Calculated properties

compound; theory; minimum matching area on 4H-SiC(0001) within 2% lattice mismatch [Å²]; lattice mismatch strain on 4H-SiC(0001) (best simple match) [%]
monoclinic TaRbO₃; r2SCAN; 139; 18.5